Calculated properties

[CCSD(T)//ωB97X-D3(BJ)] Cl⁺ + Ta + 2e⁻ channel in the electron ionization of gas-phase TaCl (remark: not checked against measurements; a ground state's spin is unsure; an atom's spin-orbit lowering may be too small): thermochemical threshold energy at 0 K = 17.19 eV
[HSE06-D3(BJ)//r2SCAN+rVV10] H-terminated Ge(100)-(2×1) (one H per dimer atom), etch step (*Ge)GeF3 + H2O(g) → *GeH + GeF3(OH)(g) (H2O breaking the last Ge-Ge back bond; once the site has reacted with 2 HF), supercell cross-section 1.28 nm² (remark: not checked against measurements): adsorption energy before reaction (negative if bound) = -0.30 eV